{"compound": "short-circuited Pt/o-Hf₀.₅Zr₀.₅O₂/Pt heterostructure (polar Pca2_1 phase, all layers (111)-oriented)", "system": "6 cation planes thick, ordered alloy, fcc Pt strained to fit the film, abrupt single-domain model, polarization counted from cubic fluorite, with 1 O added for each outermost cation at its top interface, at the bottom electrode", "method": "RPBE on r2SCAN+rVV10 geometries", "remark": "the same calculation in r2SCAN+rVV10 missed its lab check; an electrode reconstructed; includes any change in the interface's bonding", "ferroelectric modulation of the electron barrier height (polarisation away from minus towards the electrode) [eV]": 0.19}
{"compound": "short-circuited TaC(111)/wz-ZnO(0001)/TaC(111) heterostructure with each electrode terminated by its C plane", "system": "thickness 8 cation planes, B1-TaC strained in plane to the ferroelectric, atomically sharp interfaces, monodomain", "method": "PBEsol on r2SCAN+rVV10 geometries", "remark": "the same calculation in r2SCAN+rVV10 missed its lab check; carriers spilled into the film in r2SCAN+rVV10, so barriers and fields reflect a pinned band edge, not the interface; includes any change in the interface's bonding", "ferroelectric modulation of the electron barrier height (polarisation away from minus towards the electrode) [eV]": -1.47}
{"compound": "shorted metal-ferroelectric-metal structure of Pca2_1 ZrO₂(111) with Ru(0001) as top and bottom electrodes", "system": "6 cation planes thick, hcp Ru strained to fit the film, abrupt single-domain model, polarization counted from cubic fluorite, with 1/2 O removed and 1/2 N added for each outermost cation at its top interface, at the bottom electrode", "method": "RPBE on r2SCAN+rVV10 geometries", "remark": "the same calculation in r2SCAN+rVV10 missed its lab check; includes any change in the interface's bonding", "ferroelectric modulation of the electron barrier height (polarisation away from minus towards the electrode) [eV]": -0.24}
{"compound": "short-circuited Ta(111)/wurtzite Al₀.₈₆Sc₀.₁₄N(0001)/Ta(111) capacitor", "system": "thickness 8 cation layers, zigzag-chain ordering of the minority cation, bcc-Ta strained to the film's in-plane lattice, single domain, abrupt interfaces", "method": "PBEsol on r2SCAN+rVV10 geometries", "remark": "the same calculation in r2SCAN+rVV10 missed its lab check; an electrode reconstructed; includes any change in the interface's bonding", "ferroelectric modulation of the electron barrier height (polarisation away from minus towards the electrode) [eV]": 0.10}
{"compound": "shorted metal-ferroelectric-metal structure of Pca2_1 Hf₀.₅Zr₀.₅O₂(001) with Ti-terminated TiN(111) as top and bottom electrodes", "system": "abrupt monodomain MFM stack, ordered alloy of 10 cation layers, rs-TiN strained to the ferroelectric's lattice, P with respect to cubic fluorite", "method": "TASK on r2SCAN+rVV10 geometries", "remark": "the same calculation in r2SCAN+rVV10 missed its lab check; includes any change in the interface's bonding", "ferroelectric modulation of the electron barrier height (polarisation away from minus towards the electrode) [eV]": 0.61}
{"compound": "Pca2_1 Hf₀.₅Zr₀.₅O₂(001) ferroelectric capacitor with Si-terminated CoSi₂(001) electrodes under short-circuit boundary conditions", "system": "8 cation planes thick, ordered alloy, fluorite-type CoSi2 strained to fit the film, abrupt single-domain model, polarization counted from cubic fluorite, with 1 O added for each outermost cation at its top interface, at the top electrode", "method": "LDA on r2SCAN+rVV10 geometries", "remark": "the same calculation in r2SCAN+rVV10 missed its lab check; the electrode is strained by up to 5.1%; an electrode reconstructed; includes any change in the interface's bonding", "ferroelectric modulation of the electron barrier height (polarisation away from minus towards the electrode) [eV]": 0.25}
{"compound": "shorted capacitor of wurtzite Al0.67Sc0.33N (0001) on Pt(111) and under Hf-ended HfN(111)", "system": "8 cation planes thick, ordered alloy with zigzag chains of the rarer cation, fcc Pt and rock-salt HfN strained to fit the film, abrupt single-domain model, at the bottom electrode", "method": "LDA on r2SCAN+rVV10 geometries", "remark": "the same calculation in r2SCAN+rVV10 missed its lab check; a band edge may be pinned at the Fermi level; includes any change in the interface's bonding", "ferroelectric modulation of the electron barrier height (polarisation away from minus towards the electrode) [eV]": -0.55}
{"compound": "short-circuited MoN(0001)/Al₀.₈₆B₀.₁₄N(0001)/MoN(0001) capacitor with a wurtzite film and Mo-terminated electrodes", "system": "film of 8 cation planes, ordered alloy, rarer cation arranged in zigzag chains, MoN in the NiAs structure strained in-plane to the film, one polarization domain", "method": "LDA on r2SCAN+rVV10 geometries", "remark": "the same calculation in r2SCAN+rVV10 missed its lab check; the electrode is strained by up to 6.4%; an interface reacted; includes any change in the interface's bonding", "ferroelectric modulation of the electron barrier height (polarisation away from minus towards the electrode) [eV]": -0.17}
{"compound": "shorted metal-ferroelectric-metal structure of Pca2_1 HfO₂(001) with Ti-terminated TiN(111) as top and bottom electrodes", "system": "8 cation planes thick, rock-salt TiN strained to fit the film, abrupt single-domain model, polarization counted from cubic fluorite, with 1 O removed for each outermost cation at its top interface, at the bottom electrode", "method": "PBEsol with a finer k-mesh on r2SCAN+rVV10 geometries", "remark": "the same calculation in r2SCAN+rVV10 missed its lab check; electrons in the film probably pin an interface's barrier; includes any change in the interface's bonding", "ferroelectric modulation of the electron barrier height (polarisation away from minus towards the electrode) [eV]": -0.25}
{"compound": "shorted metal-ferroelectric-metal structure of Pca2_1 HfO₂(111) with Ru(0001) as top and bottom electrodes", "system": "6 cation planes thick, hcp Ru strained to fit the film, abrupt single-domain model, polarization counted from cubic fluorite, with 1/2 O removed for each outermost cation at its top interface, at the top electrode", "method": "RPBE on r2SCAN+rVV10 geometries", "remark": "the same calculation in r2SCAN+rVV10 missed its lab check; includes any change in the interface's bonding", "ferroelectric modulation of the electron barrier height (polarisation away from minus towards the electrode) [eV]": 0.08}
{"compound": "shorted metal-ferroelectric-metal structure of Pca2_1 Hf₀.₅Zr₀.₅O₂(001) with Mo(110) as top and bottom electrodes", "system": "8 cation planes thick, ordered alloy, bcc Mo strained to fit the film, abrupt single-domain model, polarization counted from cubic fluorite, with Al in place of the metal of the electrode's first plane at its top interface, at the bottom electrode", "method": "PBEsol on r2SCAN+rVV10 geometries", "remark": "the same calculation in r2SCAN+rVV10 missed its lab check; an electrode reconstructed; includes any change in the interface's bonding", "ferroelectric modulation of the electron barrier height (polarisation away from minus towards the electrode) [eV]": -0.02}
{"compound": "a shorted capacitor of polar (Pca21) Hf0.5Zr0.5O2 (001) between Ta-ended TaN(111) electrodes", "system": "8 cation planes thick, ordered alloy, rock-salt TaN strained to fit the film, abrupt single-domain model, polarization counted from cubic fluorite, with 1/2 N added for each outermost cation at its top interface, at the bottom electrode", "method": "PBEsol with a finer k-mesh on r2SCAN+rVV10 geometries", "remark": "the same calculation in r2SCAN+rVV10 missed its lab check; an electrode reconstructed; includes any change in the interface's bonding", "ferroelectric modulation of the electron barrier height (polarisation away from minus towards the electrode) [eV]": -0.69}